Simulation summary

Ga$_2$O$_3$ (amorphous), O atom (bonded to 4 Ga; 2.59 Å from the defect) at an O vacancy holding two H (charge +2; as one H on metal and a hydroxyl; the missing O was bonded to 3 Ga; nearest metals Ga at 1.7 Å, Ga at 2.1 Å, Ga at 2.9 Å, Ga at 3.3 Å and Ga at 3.4 Å)
functional: LAK on r²SCAN geometries
remark: such values missed their lab check; a learned potential made the glass
C_Q(¹⁷O): 2.72 MHz

non-crystalline In–Ga–Zn oxide with [In]:[Ga]:[Zn] = 1:1:2, O atom (bonded to 2 In and 2 Zn at 1.90 to 2.24 Å), no defects, quench #8
functional: r2SCAN meta-GGA
remark: such values missed their lab check; a learned potential made the glass
C_Q(¹⁷O): 2.48 MHz
η$_Q$: 0.07

non-crystalline In–Ga–Zn oxide with [In]:[Ga]:[Zn] = 2:1:3, O atom (neighbours Ga at 1.89 Å (which has 4 O), In at 2.16 Å (4 O), In at 2.19 Å (5 O), In at 2.44 Å (5 O); 2.53 Å from the defect) at an O vacancy holding one H (charge +1; as H on metal; the missing O was bonded to 3 In; nearest metals In at 2.1 Å, In at 2.2 Å, In at 2.6 Å, Ga at 2.7 Å and Ga at 3.2 Å)
functional: LAK on r²SCAN geometries
remark: such values missed their lab check; a learned potential made the glass
C_Q(¹⁷O): 2.97 MHz
η$_Q$: 0.62

non-crystalline In–Ga–Zn oxide with [In]:[Ga]:[Zn] = 1:4:1, O atom (bonded to 1 In and 2 Ga; 3.91 Å from the defect) at interstitial H (charge -1; as H on metal; nearest metals Ga at 1.7 Å, Ga at 1.8 Å, Ga at 2.7 Å, Ga at 2.9 Å and Zn at 3.2 Å)
functional: r2SCAN meta-GGA
remark: such values missed their lab check; a learned potential made the glass; usually not the lowest form at this charge
C_Q(¹⁷O): 4.53 MHz
η$_Q$: 0.16

amorphous indium zinc oxide with an atomic In:Zn ratio of 5:1, O atom (bonded to 3 In and 1 Zn at 1.95 to 2.19 Å), no defects, quench #5
functional: r2SCAN meta-GGA
remark: such values missed their lab check; a learned potential made the glass
C_Q(¹⁷O): -0.85 MHz
η$_Q$: 0.81

amorphous Ga-Zn oxide (Ga:Zn = 1:2), O atom (bonded to 1 Ga and 2 Zn at 1.82 to 2.00 Å), defect-free, quenched sample 7
functional: r2SCAN meta-GGA
remark: such values missed their lab check; a learned potential made the glass
C_Q(¹⁷O): 2.39 MHz
η$_Q$: 0.72

amorphous indium zinc oxide with an atomic In:Zn ratio of 1:2, O atom (bonded to 3 In and 1 Zn; 3.27 Å from the defect) at interstitial H (charge -1; as a hydroxyl; nearest metals Zn at 2.3 Å, Zn at 2.5 Å, In at 2.6 Å, In at 2.6 Å and In at 2.8 Å)
functional: r2SCAN meta-GGA
remark: such values missed their lab check; a learned potential made the glass; it may ionize in a larger cell; metals trap two of the electrons, and in HSE06 such forms are almost never as stable as charge +1; includes a lasting rearrangement of the glass
C_Q(¹⁷O): -0.74 MHz
η$_Q$: 0.84

amorphous gallium zinc oxide with an atomic Ga:Zn ratio of 1:5, O atom (bonded to 2 Ga and 2 Zn at 1.85 to 2.35 Å), no defects, quench #4
functional: HSE06 on r²SCAN geometries
remark: such values missed their lab check; a learned potential made the glass; the sign means little, as η is near 1
C_Q(¹⁷O): -4.20 MHz